Calculated properties

SrMnO3 (P63mc) | r2SCAN+U | net moment 0.0 μB per atom